Computed values

Ge4SnTe5 [Cm] (-2% uniaxial strain along [100]) was studied in PBE0@PBE, where its calculated band gap Eg equals 1.1 eV.

Within HISS+SOC, TiNb5NiPt [Pmm2] (+1.5% biaxial strain in the (100) plane) is found to have a density of states within about 0.2 eV of the Fermi energy of 0.537 states/eV per atom.